Calculated properties

r2SCAN+rVV10 predicts that La2Ga2IBr (space group P3m1) has a nearest-neighbour Ga–Ga distance of 2.57 angstrom, a dNN(La–Br) of 3.08 angstrom, a dNN(La–Ga) of 3.08 angstrom and a dNN(La–I) of 3.28 angstrom.
r2SCAN+U predicts that Pd3MnBi2O8 (space group P-1, No. 2) has a dNN(Mn–O) of 1.93 angstrom, a dNN(Pd–O) of 1.98 angstrom and a dNN(Bi–O) of 2.26 angstrom.
r2SCAN gives Ru2PrSi2 (space group I4/mmm, No. 139) a dNN(Ru–Si) of 2.37 angstrom and a dNN(Pr–Ru) of 3.25 angstrom.
r2SCAN+rVV10 predicts that AuBiBaSe3 (space group P2_1/m, No. 11) has a dNN(Au–Se) of 2.72 angstrom, a dNN(Bi–Se) of 2.89 angstrom and a dNN(Ba–Se) of 3.29 angstrom.
r2SCAN+rVV10 predicts that GaAtBr (space group P1, No. 1) has a dNN(Ga–Br) of 2.32 angstrom, a nearest-neighbour Ga–Ga distance of 2.42 angstrom and a dNN(Ga–At) of 2.61 angstrom.
r2SCAN gives PdIrHf2 (space group Fm-3m, No. 225) a dNN(Hf–Ir) of 2.84 angstrom and a dNN(Hf–Pd) of 2.84 angstrom.
r2SCAN gives Cs2SnP4O13 (space group P-1) a dNN(P–O) of 1.47 angstrom, a dNN(Sn–O) of 2.03 angstrom and a dNN(Cs–O) of 2.96 angstrom.
r2SCAN gives Rb3TlIn2O6 (space group C2/m) a dNN(In–O) of 2.24 angstrom, a dNN(Tl–O) of 2.32 angstrom and a dNN(Rb–O) of 2.80 angstrom.